Formula; System; Theory; Remark; Binding energy of occupied level 18 (counted from the highest, with levels of like energy grouped) [eV]; Binding energy of occupied level 19 (counted from the highest, with levels of like energy grouped) [eV]; Binding energy of occupied level 20 (counted from the highest, with levels of like energy grouped) [eV]; Binding energy of occupied level 21 (counted from the highest, with levels of like energy grouped) [eV]; Binding energy of occupied level 22 (counted from the highest, with levels of like energy grouped) [eV]; Binding energy of occupied level 23 (counted from the highest, with levels of like energy grouped) [eV]
gaseous SiF4(py); name: tetrafluoro(pyridine)silicon; G0W0@ωB97X-D3(BJ)//ωB97X-D3(BJ); not checked against measurements; 21.7; 25.4; 26.4; 30.5; 36.0; 36.9